Simulation summary

DFT-r2SCAN gives interstitial In near the interface of amorphous SiO2 on amorphous InGaZnO4 (model 2) (3.7 Å into the amorphous SiO2 from interface 2, bonded to 4 O at charge +3, bonded to 1 O at charge +1) (remark: one site in one model; a metastable level in HSE06; includes a wider rearrangement of the stack; not converged with the cell's size; the same calculation in HSE06 missed its lab check) a thermodynamic charge-state transition energy (+2/+1) measured from the valence band top of amorphous InGaZnO4 of 1.13 eV.